Calculated properties

SrHOI [Pnma], (010) surface, 4.2 Å film by HSE12+SOC => calculated Eg^dir 5.143 eV
Bi₂Ni₂HfMg [I4̄2d, no. 122] by PET-OMat-S+D3(BJ) (machine-learned potential) => average volume per atom 20 A^3/atom